Task: estimate the GGA-PBEsol result for the (110) surface plane of TaTcIrAl intermetallic (space group No. 216) (film thickness 10.9 Å).
Answer: surface energy 2.90 J/m²

Task: estimate the mBEEF result for the (10-11) surface plane of Pd2AuBi4 intermetallic (space group No. 166) (film thickness 7.8 Å) (remark: doubtful: it includes the strain energy of another functional's geometry).
Answer: surface energy 0.43 J/m²

Q: What does HSE12s give for a (11-20)-oriented CsGeBiBr6 surface (space group No. 149) (film thickness 3.6 Å) (remark: doubtful: it includes the strain energy of another functional's geometry)?
A: The surface energy is 0.12 J/m².

Task: estimate the PBEsol+D3(BJ) result for a (11-20)-oriented Al4P2AsSb surface (space group No. 156) (film thickness 4.0 Å) (remark: doubtful: it includes the strain energy of another functional's geometry).
Answer: surface energy 0.83 J/m²

Task: estimate the SevenNet-0 (machine-learned potential) result for the (100) surface plane of zirconium palladium silicide (Zr2PdSi2) (space group No. 71) (film thickness 7.6 Å).
Answer: surface energy 1.89 J/m²

Q: What does BEEF-vdW give for the (11-20) surface of BaZnSi (space group P63/mmc) (8.6 Å film) (remark: doubtful: it includes the strain energy of another functional's geometry)?
A: The surface energy is 0.74 J/m².

Task: estimate the r²SCAN result for the (0001) surface plane of Ti4Co3 intermetallic (space group No. 176) (film thickness 4.2 Å).
Answer: surface energy 2.07 J/m²

Q: What does GGA-PBEsol give for a (10-10)-oriented Zn3S2Se surface (space group No. 157) (film thickness 17.3 Å)?
A: The surface energy is 0.41 J/m².

Q: What does HSE12s give for the (100) surface plane of VNi3 intermetallic (space group No. 59) (film thickness 8.1 Å) (remark: doubtful: it includes the strain energy of another functional's geometry)?
A: The surface energy is 2.33 J/m².

Task: estimate the LDA result for the (100) surface plane of cobalt niobium germanide (CoNbGe2) (space group No. 129) (film thickness 9.2 Å) (remark: doubtful: it includes the strain energy of another functional's geometry).
Answer: surface energy 2.15 J/m²

Task: estimate the HSE result for the (001) surface plane of PdAu2Al6 intermetallic (space group No. 71) (film thickness 6.3 Å) (remark: doubtful: it includes the strain energy of another functional's geometry).
Answer: surface energy 1.26 J/m²

Task: estimate the GGA-PBEsol result for the (110) surface of Ta2CN (space group Cmc21) (8.2 Å film).
Answer: surface energy 3.10 J/m²

Q: What does HSE give for the (110) surface plane of Ti4Mo intermetallic (space group No. 87) (film thickness 10.1 Å) (remark: doubtful: it includes the strain energy of another functional's geometry)?
A: The surface energy is 1.74 J/m².

Q: What does r²SCAN give for the (010) surface of CeRuSn (space group C2/m) (9.5 Å film)?
A: The surface energy is 1.20 J/m².

Q: What does LDA give for the (110) surface plane of BaMg3 intermetallic (space group No. 225) (film thickness 5.5 Å) (remark: doubtful: it includes the strain energy of another functional's geometry)?
A: The surface energy is 0.55 J/m².

Q: What does r²SCAN+SOC give for the (100) surface of TaZn8 (space group I4/mmm) (12.3 Å film) (remark: doubtful: it includes the strain energy of another functional's geometry)?
A: The surface energy is 0.91 J/m².

Task: estimate the r²SCAN result for the (100) surface of LaIrGe2Si (space group I4mm) (4.4 Å film).
Answer: surface energy 1.17 J/m²

Q: What does r²SCAN+D4 give for the (100) surface of Cd4ZnTe5 (space group I-4) (10.1 Å film) (remark: doubtful: it includes the strain energy of another functional's geometry)?
A: The surface energy is 0.60 J/m².

Task: estimate the r²SCAN result for the (100) surface of Ni4ZnO5 (space group C2/m) (12.8 Å film) (remark: not the ground state; doubtful).
Answer: surface energy 2.07 J/m²

Q: What does HSE give for the (110) surface of MgScIrNi (space group F-43m) (4.4 Å film) (remark: doubtful: it includes the strain energy of another functional's geometry)?
A: The surface energy is 1.52 J/m².

Task: estimate the MACE-MPA-0 (machine-learned potential) result for the (110) surface plane of TiNi4 intermetallic (space group No. 87) (film thickness 7.9 Å).
Answer: surface energy 2.40 J/m²

Q: What does rVV10 give for the (0001) surface plane of uranium sesquinitride (U2N3) (space group No. 164) (film thickness 11.3 Å)?
A: The surface energy is 1.43 J/m².

Task: estimate the GGA-PBEsol result for the (101) surface of Sc5RhIn4 (space group P4/mmm) (12.5 Å film).
Answer: surface energy 1.49 J/m²

Q: What does SevenNet-l3i5 (machine-learned potential) give for the (100) surface of Pt2Cu (space group Cmcm) (3.8 Å film)?
A: The surface energy is 1.61 J/m².